formula & symmetry & functional & 46 component of the elastic stiffness tensor in Voigt notation [GPa] \\
\hline
Hf2Te & C2/m & r²SCAN & -0.2 \\